Computed values

[harmonic transition-state theory on optB88-vdW//rev-vdW-DF2] reaction Ru(C2H5)Cp(CO)2* + O* → Ru(CH3CH)Cp(CO)2* + OH* on Ru(10-15) (remark: the same calculation in rev-vdW-DF2 missed its lab check on barriers): log10 of the forward rate constant in s⁻¹ at 200 °C, per site at unit coverages = -11.8, log10 of the forward rate constant in s⁻¹ at 300 °C, per site at unit coverages = -7.4, log10 of the forward rate constant in s⁻¹ at 400 °C, per site at unit coverages = -4.3, log10 of the backward rate constant in site⁻¹ s⁻¹ at 300 °C and unit coverages = -10.2
[r2SCAN] Cu in Fm-3m, C-F pair (interstitial C and F on Cu's site), 108-site supercell, 3.57 Å apart, sharing 1 host neighbour, C beside 6 Cu (remark: not checked against measurements): binding energy (positive for attraction) = 0.044 eV
[RPBE + harmonic transition-state theory on rescaled rev-vdW-DF2 geometries and vibrations] fluorine in-diffusion at Al(111), 2.0 F atoms/nm², from its most stable site on the surface to that up to 2.15 Å deep (remark: not checked against measurements; has an imaginary mode, so a lower structure may lie near): decadic logarithm of the 200 °C rate coefficient in s⁻¹ = -10.3, decadic logarithm of the 300 °C rate coefficient in s⁻¹ = -6.4, decadic logarithm of the 400 °C rate coefficient in s⁻¹ = -3.7
[RPBE//r²SCAN+rVV10] OH-terminated amorphous Al₂O₃ (restructured, HCl uptake of 0.9 molecules nm⁻²), reaction HCl(g) → HCl(surface, split or whole), 1.11 nm² cell (remark: not checked against measurements; a rebuilt layer, which a real surface needn't reach; one patch of a glass that a learned potential made): mean differential reaction energy over the range from zero to this coverage = -0.77 eV
[PBEsol + dilute-defect thermodynamics] VSi₂ (vanadium disilicide) in #180, 0.2 at.% excess V (remark: the same calculation in r2SCAN missed its lab check on diffusion in compounds; a lower path may exist): effective activation energy of V vacancy diffusion along the c axis at 300 °C (formation + migration) = 8.34 eV, effective activation energy for diffusion along c via the Si antisite-vacancy pair at 300 °C (formation + migration) = 13.10 eV
[transition-state theory on HSE06-D3(BJ)//r²SCAN+rVV10] amorphous SiO₂ with 4.1 OH/nm², reaction [C2H3O2]* + WCl5 → Cl* + [C2H3O2]WCl4 at a full inhibitor layer of acetic acid (bound by AcOH + OH* → C2H3O2* + H2O; 3.4 per nm²), 1.45 nm² cell, gas at 10 Pa (remark: not checked against measurements; an unconfirmed saddle; one patch of a glass that a learned potential made; the slab has a lower form; with estimated vibrations): log10 of net reaction events per site per second at 250 °C, disregarding competing reactions = -6.5, log10 of net reaction events per site per second at 400 °C, disregarding competing reactions = -5.2, log10 of net reaction events per site per second at 550 °C, disregarding competing reactions = -4.2
[PBEsol on HSE06 geometries] baddeleyite-type hafnium dioxide, aluminum-for-hafnium substitution, charge +1, spin 1, about C1 symmetry, nucleus: Hf with 7 O at 2.01 to 2.29 Å, 4.08 Å from the atom with the most spin (remark: a lower, rearranged state exists; the isotropic part lacks core polarization): isotropic hyperfine coupling constant of ¹⁷⁷Hf = -7.29 MHz, ¹⁷⁷Hf anisotropic hyperfine parameter b (A∥ = a + 2b) = 0.05 MHz
[transition-state theory with Eckart tunneling on ωB97M-V//ωB97X-D3(BJ)] H₂O oxidative addition at the (acac)Ir fragment to form (acac)IrH(OH) in the gas phase, acac: acetylacetonate (remark: this method missed its lab check on rates; in ωB97M-V at 300 °C it's limited by collisions, so only an upper bound; overstated, as the saddle lies below the reactants; may be far slower at low pressure): log₁₀ of the second-order rate constant (cm³ molecule⁻¹ s⁻¹) in the infinite-pressure limit at 100 °C = -9.3, log₁₀ of the second-order rate constant (cm³ molecule⁻¹ s⁻¹) in the infinite-pressure limit at 200 °C = -9.2, log₁₀ of the second-order rate constant (cm³ molecule⁻¹ s⁻¹) in the infinite-pressure limit at 300 °C = -9.2, log₁₀ of the second-order rate constant (cm³ molecule⁻¹ s⁻¹) in the infinite-pressure limit at 400 °C = -9.3
[r²SCAN+rVV10] isolated slab with 4 metal-atom layers built from bulk antipolar Pbca ZrO₂ in the (001) orientation, indexed on a 10.1 × 5.3 × 5.1 Å cell, bare (remark: not checked against measurements; it may have no barrier to the lower form; only metastable): distance between cation planes 1 and 2, counting inward from the surface (average of top and bottom faces) = 2.496 Å, distance between cation planes 2 and 3, counting inward from the surface (average of top and bottom faces) = 2.551 Å
[LC-ωPBE-D3(BJ)/SMD//B3LYP-D4] aqueous cleavage of the Si-H bond of Si(OSiH3)(SiH3)(OH)-H (a cluster model of silicon with oxygen) by F⁻, 3 further explicit waters, etchant at 1 mol/L, associative path (remark: this method missed its lab check): relative Gibbs energy of the pre-reactive complex (25 °C, separated reactants as zero) = 29.4 kJ mol⁻¹, Gibbs free energy of the first transition state (Si-F bond formation) relative to the separated reactants at 25 °C = 45.7 kJ mol⁻¹, Gibbs free energy of the intermediate (adduct) relative to the separated reactants at 25 °C = 30.1 kJ mol⁻¹, ΔG(TS2) vs. separated reactants (Si-H breaks, 2 H transfers, 25 °C) = 76.1 kJ mol⁻¹, Gibbs free energy change from the separated reactants to the product complex at 25 °C = -62.3 kJ mol⁻¹
[B2GP-PLYP-D3(BJ)//ωB97X-D3(BJ)] gaseous ReBr4⁺, triplet, cation of: rhenium tetrabromide (remark: the singlet is spin-contaminated, so the true gap is probably about twice this): ΔE(triplet → singlet) excluding zero-point energy = 0.23 eV
[HSE06] InGaZnO4 in P2/m, Mn on Ga's site, with its cations ordered, in its lowest form at each charge (remark: not checked against measurements): ΔV_rel (q = +1, E_F = E_V) = 0.5 Å³, Ω_rel for q = +1 with E_F at the conduction-band minimum = 4.1 Å³
[r²SCAN-D4//ωB97X-D3(BJ)] the gas-phase ion-pair formation e⁻ + WOI → WO⁺ + I⁻ + e⁻ (remark: not checked against measurements): minimum energy thermochemically required for the reaction at 0 K = 8.15 eV
[r²SCAN+rVV10] clean TiN(100) surface after uptake of 16.8 Cl atoms/nm², 0.71 nm² cell (remark: a rebuilt layer, which a real surface needn't reach; from a provisional projection; the slab may be too thin): mean ICOHP per Cl–Ti bond, added Cl with 1 Ti neighbours = -4.89 eV, mean ICOBI per Cl–Ti bond, added Cl with 1 Ti neighbours = 1.08
[DD-r²SCAN] zinc-blende SiGe in F-43m, Sb on Si's site next to a vacancy of Ge, an ordered alloy, net spin 1 μB at charge 0 and 0 μB at charge -1 (remark: the same atoms are lower as another defect; may be a broken-symmetry spin state; it has rearranged away from the named sites): ε(0/−) − E_v = 0.73 eV, E_c − ε(0/−) = 0.37 eV
[r²SCAN+rVV10] perovskite GdScO3, (001) film at -1% biaxial strain, space group P21/m (remark: not checked against measurements): effective co-ordination number of scandium = 6, greatest distance of any Sc atom from its ideal site = 0.00 Å, greatest distance of any O atom from its ideal site = 0.74 Å
[rev-vdW-DF2] AlMe2(OiPr) adsorbed on Ir(111), with a quarter layer of O in fcc hollows (2×2), coverage 0.98 per nm², intact (remark: at best metastable, as a reacted form is lower in r2SCAN+rVV10): length of the shortest adsorbate-to-surface Al-O bond = 1.88 Å
[HSE06-D3(BJ)//r²SCAN+rVV10] amorphous Si₃N₄ with surface densities of 4.3 NH₂ and 4.3 NH per nm², reaction N-H* + Si(nPr)(OMe)3 → N-Si(nPr)(OMe)2* + MeOH (Si(nPr)(OMe)3 = trimethoxy(propyl)silane), 1.16 nm² cell (remark: not checked against measurements; its edge-sharing tetrahedra may be unusually reactive; one patch of a glass that a learned potential made; the slab has a lower form): reaction energy with the products still adsorbed, referenced to the separated reactants = -0.83 eV, ΔE_rxn (separated reactants → separated products) = -0.33 eV, desorption energy of the gaseous by-product = 0.50 eV
[scalar-relativistic r²SCAN] an isolated pair of neutral S and Fe atoms, lowest electronic state found: HOMO level at 0.5 Å separation = -5.04 eV, HOMO level at 0.6 Å separation = -5.73 eV, HOMO level at 0.7 Å separation = -4.71 eV, HOMO level at 0.8 Å separation = -5.35 eV, HOMO level at 0.9 Å separation = -4.84 eV, HOMO level at 1 Å separation = -4.46 eV
[B3LYP-D4/C-PCM] transition state in the aqueous cleavage of the Ge-Si bond of Ge(SiH3)2F-SiH3 (a cluster model of SiGe) by F⁻, 3 further explicit waters, etchant at 1 mol/L, direct path with no adduct; at this point: Ge-F forms, Ge-O forms, Ge-Si breaks and H transfer: length of the Ge–Si bond to the leaving group = 4.064 Å, absolute value of the imaginary frequency = 1067 cm^-1
[harmonic transition-state theory on optB88-vdW//rev-vdW-DF2] elementary step Mo(NH₃)I* → Mo(NH₃)* + I* on β-Mo₂N(001) (Mo/N termination) (remark: the same calculation in rev-vdW-DF2 missed its lab check on barriers): log10 of the forward rate constant in s⁻¹ at 200 °C = 12.1, log10 of the forward rate constant in s⁻¹ at 300 °C = 12.1, log10 of the forward rate constant in s⁻¹ at 400 °C = 12.1, log10 of the backward rate constant in site⁻¹ s⁻¹ at 300 °C and unit coverages = 9.9
[RPBE on rescaled r²SCAN geometries] Nb (niobium metal) in #229, free-standing (100) slab, 1.83 nm thick,, 11 atomic layers, 300 K, current along [011] (remark: not checked against measurements): conductance per unit width in the ballistic limit (Fermi energy shifted by -0.2 eV) = 33.2 G₀/nm, conductance per unit width in the ballistic limit (Fermi energy shifted by -0.1 eV) = 30.8 G₀/nm, conductance per unit width in the ballistic limit (Fermi energy shifted by +0.1 eV) = 22.8 G₀/nm, conductance per unit width in the ballistic limit (Fermi energy shifted by +0.2 eV) = 20.4 G₀/nm
[HSE06+rVV10 on r²SCAN+rVV10 geometries] one Sn atom on free-standing pristine monolayer 1T-PtSe2 (remark: the same calculation in r2SCAN+rVV10 missed its lab check; may not be converged): adsorption energy at the most stable site, relative to the isolated atom (positive = bound) = 2.40 eV, penetration transition-state energy vs. free atom = -0.05 eV
[CCSD(T)//ωB97X-D3(BJ)] the gas-phase dissociative electron attachment e⁻ + AsH2(vinyl) → AsH2 + C2H3⁻ (remark: not checked against measurements): minimum energy thermochemically required for the reaction at 0 K = 2.34 eV
[HISS] 4H-silicon carbide in #186, interstitial carbon, net spin 2 μB at charge 0 and 1 μB at charge -1, in a metastable form at charge -1 (remark: the spin is unsure; this method missed its lab check): ε(0/−) − E_v = 3.23 eV, E_c − ε(0/−) = 0.45 eV
[ωB97M-V//ωB97X-D3(BJ)] gas-phase dissociation SnH3(NMe2)⁺ → SnH3⁺ + NMe2 (remark: not checked against measurements): 0 K dissociation energy = 2.62 eV
[rev-vdW-DF2] reaction SiI* → I* + Si* on Si-terminated C49-TiSi2(021) (axes a < c < b) (remark: the barrier may be too low, as DFT didn't follow the whole path): Si-I separation at the saddle point for the dissociating bond = 3.19 Å, transition-state imaginary-mode wavenumber with immobile slab atoms, sign dropped = 23 cm^-1, Bader charge on the adsorbate in the transition state (net) = -0.51 e, ΔE_ZPE‡ for the forward reaction = -0.01 eV
[r²SCAN+rVV10] wurtzite AlN with La on 25% of the cation sites, with the dopants confined to every second basal plane, stress-free, Al36La12N48 cell (remark: not checked against measurements): cell parameter a = 3.306 Å, unit-cell dimension along the c axis = 5.388 Å
[RPBE] Mo₃Si (trimolybdenum silicide) in #223, molybdenum vacancy (remark: the same calculation in r2SCAN missed its lab check on diffusion in compounds): effective energy of formation of the defect at 300 °C, stoichiometric crystal = 1.84 eV
[rev-vdW-DF2] solid Al2(NEt2)2(tBu)2Cl2, molecular crystal, space group P-1, 1 formula unit per primitive cell, hypothetical packing copied from the Ga analogue: calculated density = 1.193 g/cm³, wavenumber of the softest optical mode at Γ = 50 cm^-1
[PBEsol (partly with r²SCAN force constants) + T-matrix and Boltzmann transport] diamond cubic silicon in #227, substitutional niobium atom, charge +1, Nb relaxed off the site, no free-carrier scattering, 1e20 defects/cm³, 300 K, relaxation-time approximation (remark: the same calculation in r2SCAN missed its lab check on dopants that give free carriers; from a small supercell, whose images affect the defect strongly): upper cutoff frequency for 50% of the cumulative phonon thermal conductivity = 1.2 THz, cutoff phonon mean free path for 50% accumulation of κ_lat = 2200 nm
[HSE06 (partly with r²SCAN force constants) + T-matrix and Boltzmann transport] c-boron nitride, zinc-for-boron substitution, charge +1, 2 unpaired electrons, no free-carrier scattering, 1e20 defects/cm³ (remark: the same calculation in r2SCAN missed its lab check on dopants that give free carriers; the defect's scattering is probably a little low; leaves out scattering by the defect's spin or reorientation; rough, as its spin state depends on the k-points): κ_ph at T = 200 K = 479 W m-1 K-1, κ_ph at T = 400 K = 295 W m-1 K-1, κ_ph at T = 600 K = 257 W m-1 K-1